Q: What does r²SCAN ΔSCF on r²SCAN+rVV10 geometries give for a surface Rh atom (bonded to H and 9 Rh, and to Si of the adsorbate; 0.1 Å above the adsorbate-free surface's top heavy atom) beside reacted SiH2 (split into SiH (on Rh) and H (on Rh)) on clean Rh(111) surface (adsorbed at an areal density of 1.01/nm²) (remark: its lab check passed, but had no case like this; other products may be lower)?
A: The Rh 3d5/2 BE (vs. E$_{F}$, one-point calibration to experiment) is 307.02 eV, the Rh 3d5/2 chemical shift referenced to the substrate's own Rh 3d5/2 line is -0.20 eV, the initial-state contribution to the Rh 3d5/2 core-level shift relative to the substrate peak is -0.43 eV and the core-hole screening contribution to the Rh 3d5/2 BE shift relative to the substrate signal is 0.23 eV.